Simulation summary

Formula, Symmetry, Case, Method, Remark, Result
HfMnCoPt, Pmmm, -, PBEsol+SOC, -, electronic density of states near the Fermi level (within about 0.2 eV) 0.635 states/eV per atom; largest on-site spin moment 3.075 μB; maximum absolute m_orb over all atomic sites 0.044 μB
ordered Cd0.5Zn2.5Ga2, No. 166, -, HSE, -, electronic density of states near the Fermi level (within about 0.2 eV) 0.230 states/eV per atom
VPt, P4/nmm, -, LDA+SOC, -, electronic density of states near the Fermi level (within about 0.2 eV) 0.910 states/eV per atom
ordered Ge1.5Si1.5C2, No. 160, at 4 gigapascals, GFN1-xTB (tight binding), doubtful: it relaxed to a cell whose proportions differ from the given one's by over 8%, electronic density of states near the Fermi level (within about 0.2 eV) 0.308 states/eV per atom
PbZnS2, No. 123, using the PbZnSe2 cell parameters, HSE, -, electronic density of states near the Fermi level (within about 0.2 eV) 0.124 states/eV per atom
NiIr2Ge2, P4/mbm, at 5 GPa, r²SCAN, -, electronic density of states near the Fermi level (within about 0.2 eV) 0.499 states/eV per atom
Ag2Cu3CoSn2, Pm, at 2 GPa, WC, -, electronic density of states near the Fermi level (within about 0.2 eV) 0.512 states/eV per atom
Fe3MnSi4, No. 146, -, r²SCAN, -, electronic density of states near the Fermi level (within about 0.2 eV) 0.519 states/eV per atom; DOS spin polarization near EF -76.37 %; largest on-site spin moment 2.296 μB